TM run on Au₃Pt (space group Pmmm), (110) surface, 9.3 Å thick layer (remark: doubtful: it includes the strain energy of another functional's geometry) finished: E_surf = 1.42 J m-2
DFT-HSE06 run on InZnBa₂ (space group Fm-3m), (110) surface, 14.5 Å thick layer (remark: doubtful: it includes the strain energy of another functional's geometry) finished: E_surf = 0.44 J m-2